Within r2SCAN+rVV10, Pm-3m ScF3(110) on F-43m BeSe(110) is found to have a work of interfacial separation of 1.06 J/m2, a shortest nearest-neighbor distance across the interface of 1.53 Å and an interfacial dipole energy of 0.70 eV.
I4/mmm Ba2ZnN2(001) on P4/nmm ThOTe(001) was studied in r2SCAN+rVV10 with HSE06 band edges, where its VBO (Ba<sub>2</sub>ZnN<sub>2</sub> − ThOTe) equals 0.44 eV and its CBO (Ba<sub>2</sub>ZnN<sub>2</sub> − ThOTe) equals 1.08 eV.
LaGa2 on c-BN(110) was studied in r²SCAN, where its interface energy E<sub>int</sub> equals 3.27 J/m2.
Within r2SCAN+rVV10 with HSE06 band edges, rhombohedral TeO<sub>3</sub>(10-11) with a cubic BaZrO<sub>3</sub>(100) overlayer is found to have a VBO (BaZrO<sub>3</sub> − TeO<sub>3</sub>) of 1.38 eV and a CBO (BaZrO<sub>3</sub> − TeO<sub>3</sub>) of 2.92 eV.
Within r2SCAN+rVV10, Pt(111) bonded to CaTiO<sub>3</sub>(100) is found to have an interfacial distance of 2.04 Å.
Si replacing Al or Ga at the interface of AlN grown on GaN(0001) (areal density 2.85 × 10¹⁴ cm⁻²) was studied in HSE06, where its segregation energy from bulk GaN equals 0.23 eV, its segregation energy from bulk AlN equals -0.43 eV and its dopant energy in bulk AlN relative to bulk GaN equals 0.66 eV.
the interface of NiSi2(001) on Si(001) was studied in r²SCAN (remark: an idealized interface; this method failed its lab check), where its n-type SBH equals 0.22 eV and its SBH for holes equals 0.56 eV.
Within r2SCAN+rVV10 with HSE06 band edges, tetragonal CuInSe<sub>2</sub>(101) with a tetragonal ZnGeAs<sub>2</sub>(101) overlayer, lattice match 2 (remark: this method missed its lab check) is found to have a VBO (ZnGeAs<sub>2</sub> − CuInSe<sub>2</sub>) of 0.50 eV and a CBO (ZnGeAs<sub>2</sub> − CuInSe<sub>2</sub>) of 0.78 eV.
Within r2SCAN+rVV10, 2L-RuOCl<sub>2</sub> is found to have an interlayer separation energy of 0.27 J/m2, an interfacial shear stiffness of 32.9 GPa/nm and a spacing between the closest atomic planes of the two layers of 2.432 Å.
tetragonal MgGeP<sub>2</sub>(101) with a tetragonal AgInS<sub>2</sub>(101) overlayer was studied in r2SCAN+rVV10 with dielectric-dependent hybrid r2SCAN band edges (remark: this method missed its lab check), where its VBO (AgInS<sub>2</sub> − MgGeP<sub>2</sub>) equals -0.10 eV and its CBO (AgInS<sub>2</sub> − MgGeP<sub>2</sub>) equals -0.61 eV.
Within r2SCAN+rVV10 with HSE06 band edges, the orthorhombic NiSi(001)/orthorhombic MoO<sub>3</sub>(100) interface (remark: this method failed a lab check: a barrier's change between two metals on one substrate) is found to have an n-type Schottky barrier of 0.27 eV and a p-type Schottky barrier of 2.93 eV.
Within r2SCAN+rVV10 with HSE06 band edges, ZrSeS on MoSTe (remark: unreliable, as it has next to no gap; this method failed a lab check: barrier for holes) is found to have a VBO (MoSTe − ZrSeS) of 1.087 eV.